Simulation summary

La2Sc3Rh2 (space group C2/m) was studied in r2SCAN meta-GGA, where its ωp equals 2.57 eV, its vF,rms equals 2.56 ×10⁵ m/s, its ρλ equals 20.4 ×10⁻¹⁶ Ω m², its plasma frequency along the direction where it is lowest equals 2.45 eV, its maximum plasma frequency equals 2.70 eV and its electrical resistivity times electron mean free path (ρ·λ) for transport along the best axis equals 19.0 ×10⁻¹⁶ Ω m². Within r2SCAN meta-GGA, AgTa3 (space group Cmmm, No. 65) is found to have an ωp of 5.28 eV, a vF,rms of 5.06 ×10⁵ m/s, a ρλ of 9.81 ×10⁻¹⁶ Ω m², a plasma frequency along the direction where it is lowest of 4.10 eV, a maximum plasma frequency of 5.94 eV and an electrical resistivity times electron mean free path (ρ·λ) for transport along the best axis of 7.37 ×10⁻¹⁶ Ω m². Within r2SCAN+rVV10, Bi2Pd2Ba (space group I4/mmm, No. 139) is found to have an ωp of 4.40 eV, a vF,rms of 7.18 ×10⁵ m/s, a ρλ of 18.4 ×10⁻¹⁶ Ω m², a plasma frequency along the direction where it is lowest of 4.35 eV, a maximum plasma frequency of 4.51 eV and an electrical resistivity times electron mean free path (ρ·λ) for transport along the best axis of 18.0 ×10⁻¹⁶ Ω m². Within r2SCAN meta-GGA, Sn2Ca6ON (space group Fm-3m, No. 225) is found to have an ωp of 2.93 eV, a vF,rms of 3.95 ×10⁵ m/s and a ρλ of 26.4 ×10⁻¹⁶ Ω m². Sc6Te3SeS2 (space group C2/m, No. 12) was studied in r2SCAN meta-GGA, where its ωp equals 2.31 eV, its vF,rms equals 3.30 ×10⁵ m/s, its ρλ equals 33.7 ×10⁻¹⁶ Ω m², its plasma frequency along the direction where it is lowest equals 1.05 eV, its maximum plasma frequency equals 2.78 eV and its electrical resistivity times electron mean free path (ρ·λ) for transport along the best axis equals 24.1 ×10⁻¹⁶ Ω m². Within r2SCAN meta-GGA, Sn2CoSc2 (space group Ibam, No. 72) is found to have an ωp of 1.95 eV, a vF,rms of 2.52 ×10⁵ m/s, a ρλ of 35.2 ×10⁻¹⁶ Ω m², a plasma frequency along the direction where it is lowest of 1.61 eV, a maximum plasma frequency of 2.10 eV and an electrical resistivity times electron mean free path (ρ·λ) for transport along the best axis of 30.9 ×10⁻¹⁶ Ω m². MnTi3 (space group Cmcm, No. 63) was studied in r2SCAN meta-GGA, where its ωp equals 3.13 eV, its vF,rms equals 2.84 ×10⁵ m/s, its ρλ equals 15.5 ×10⁻¹⁶ Ω m², its plasma frequency along the direction where it is lowest equals 3.01 eV, its maximum plasma frequency equals 3.28 eV and its electrical resistivity times electron mean free path (ρ·λ) for transport along the best axis equals 13.7 ×10⁻¹⁶ Ω m². InAu2Y5 (space group I4/mcm, No. 140) was studied in r2SCAN meta-GGA, where its ωp equals 2.11 eV, its vF,rms equals 1.97 ×10⁵ m/s, its ρλ equals 23.8 ×10⁻¹⁶ Ω m², its plasma frequency along the direction where it is lowest equals 2.06 eV, its maximum plasma frequency equals 2.19 eV and its electrical resistivity times electron mean free path (ρ·λ) for transport along the best axis equals 21.9 ×10⁻¹⁶ Ω m². AlIr3Y2 (space group R-3m, No. 166) was studied in r2SCAN meta-GGA, where its ωp equals 4.19 eV, its vF,rms equals 5.16 ×10⁵ m/s, its ρλ equals 15.1 ×10⁻¹⁶ Ω m², its plasma frequency along the direction where it is lowest equals 3.40 eV, its maximum plasma frequency equals 5.42 eV and its electrical resistivity times electron mean free path (ρ·λ) for transport along the best axis equals 9.83 ×10⁻¹⁶ Ω m². IrVTi2 (space group P4/mmm, No. 123) was studied in r2SCAN meta-GGA, where its ωp equals 3.22 eV, its vF,rms equals 3.16 ×10⁵ m/s, its ρλ equals 16.5 ×10⁻¹⁶ Ω m², its plasma frequency along the direction where it is lowest equals 3.20 eV, its maximum plasma frequency equals 3.24 eV and its electrical resistivity times electron mean free path (ρ·λ) for transport along the best axis equals 15.7 ×10⁻¹⁶ Ω m². Within r2SCAN meta-GGA, Pd12Zr3Mg (space group P4/mmm, No. 123) is found to have an ωp of 3.46 eV, a vF,rms of 5.44 ×10⁵ m/s, a ρλ of 24.8 ×10⁻¹⁶ Ω m², a plasma frequency along the direction where it is lowest of 2.64 eV, a maximum plasma frequency of 3.81 eV and an electrical resistivity times electron mean free path (ρ·λ) for transport along the best axis of 20.2 ×10⁻¹⁶ Ω m². Within r2SCAN meta-GGA, CaNi2GeP (space group I4mm) is found to have an ωp of 4.70 eV, a vF,rms of 4.69 ×10⁵ m/s, a ρλ of 11.3 ×10⁻¹⁶ Ω m², a plasma frequency along the direction where it is lowest of 4.48 eV, a maximum plasma frequency of 5.09 eV and an electrical resistivity times electron mean free path (ρ·λ) for transport along the best axis of 11.3 ×10⁻¹⁶ Ω m².